{"formula": "orthorhombic AsMgPSi", "sg": "No. 24", "case": "(1+1) SL", "xc": "SCAN+rVV10", "reciprocal of the direction-averaged inverse hole effective mass [m₀]": 0.317}
{"formula": "Ca₂In₂S₅", "case": "sheet", "xc": "rVV10", "electron affinity (EA) [eV]": 5.03}
{"formula": "rhombohedral CoNi₂Pd", "sg": "No. 166", "xc": "vdW-DF-cx", "remark": "doubtful: it includes the strain energy of another functional's geometry", "ΔHf [eV/atom]": 0.06}
{"formula": "HfNbCr4", "sg": "F-43m", "xc": "PBEsol+DMFT", "largest local d moment surviving at long times in the paramagnet [μ_B]": 0.191, "highest instantaneous on-site magnetic moment of the d electrons [μ_B]": 2.015, "quasiparticle mass enhancement": 1.243}
{"formula": "GaSe", "case": "sheet, bilayer, one layer rotated by 180°, Se directly above Se", "xc": "rev-vdW-DF2", "electron affinity (EA) [eV]": 4.40}
{"formula": "cubic PtSi₂", "sg": "No. 225", "xc": "DFT-HSE06", "remark": "doubtful: it includes the strain energy of another functional's geometry", "ΔHf [eV/atom]": -0.50}
{"formula": "monoclinic Bi₂Ga₂SSe", "sg": "No. 10", "case": "(2+2) SL", "xc": "r2SCAN+D3(BJ)", "reciprocal of the direction-averaged inverse hole effective mass [m₀]": 0.210}
{"formula": "half-Heusler PtSbTm", "xc": "DFT-PBEsol", "density of states within about 0.4 eV of the Fermi energy [states/eV per atom]": 2.467, "spin polarisation near the Fermi level [%]": -83.33, "largest on-site spin moment [μ_B]": 1.515}
{"formula": "trigonal Ag₂AuSn", "sg": "No. 156", "xc": "DFT-r2SCAN", "lattice parameter a [Å]": 3.070, "cell parameter along the c axis [Å]": 9.585, "mass per unit volume [g/cm^3]": 11.28, "mean NN distance [Å]": 2.908, "average distance d_avg from Sn to the 12 nearest atoms [Å]": 3.081}
{"formula": "L12 Ir₃V", "xc": "AM05", "remark": "doubtful: it includes the strain energy of another functional's geometry", "ΔHf [eV/atom]": -0.49}
{"formula": "Na2SrS2", "sg": "P-3m1", "xc": "WC", "reciprocal of the direction-averaged inverse hole effective mass [m₀]": 0.820}
{"formula": "tetragonal O₂SiSnSr₆", "sg": "No. 123", "case": "(1+1) SL", "xc": "r2SCAN+rVV10", "ΔHf [eV/atom]": -1.63}
{"formula": "rhombohedral AsCsCu₃KPRb", "sg": "No. 160", "case": "(1+1) SL", "xc": "DFT-PBEsol", "elastic Debye temperature θD [K]": 133.3}
{"formula": "monoclinic ordered NiZr₀.₅Ti₀.₅", "sg": "No. 12", "case": "(2+2) SL", "xc": "DFT-PBEsol", "mean atomic volume [Å³/atom]": 14.8}
{"formula": "MnRuAs4", "sg": "P2/m", "xc": "MS-PBEl", "remark": "doubtful: it includes the strain energy of another functional's geometry", "ΔHf [eV/atom]": -0.33}
{"formula": "rhombohedral Ba₃O₂Sn₂Sr₃", "sg": "No. 166", "case": "(1+1) SL", "xc": "DFT-PBEsol", "computed band gap Eg [eV]": 0.00}
{"formula": "RbScSeS", "sg": "Pm", "case": "1 + 1 superlattice", "xc": "PET-OMAD-S (machine-learned potential)", "ΔHf [eV/atom]": -1.67}
{"formula": "tetragonal Al₃IrRh₂", "sg": "No. 123", "xc": "DFT-r2SCAN", "ΔHf [eV/atom]": -1.13}
{"formula": "triclinic Rb₂S₄SeTe", "sg": "No. 1", "xc": "DFT-PBEsol", "lattice parameter a [Å]": 6.033, "cell length b [Å]": 6.234, "cell parameter along the c axis [Å]": 7.131, "mass per unit volume [g/cm^3]": 3.455, "mean NN distance [Å]": 2.466, "average distance d_avg from Rb to the 9 nearest atoms [Å]": 3.526}
{"formula": "full-Heusler AuBiSr₂", "xc": "DFT-HSE06", "mean atomic volume [Å³/atom]": 32.0}
{"formula": "rhombohedral ordered ScAs₀.₅Sb₀.₅", "sg": "No. 166", "xc": "DFT-PBEsol", "mean atomic volume [Å³/atom]": 22.1}
{"formula": "TiRhCu", "sg": "Cmcm", "xc": "DFT-PBEsol", "ΔHf [eV/atom]": -0.49}
{"formula": "tetragonal NiPdPtTa", "sg": "No. 129", "case": "(1+1) SL", "xc": "SevenNet-0 (machine-learned potential)", "mean atomic volume [Å³/atom]": 14.8}
{"formula": "SrIrO3", "sg": "Cmcm", "xc": "DFT-HSE06", "density of states within about 0.4 eV of the Fermi energy [states/eV per atom]": 0.124, "spin polarisation near the Fermi level [%]": -92.93, "largest on-site spin moment [μ_B]": 0.548}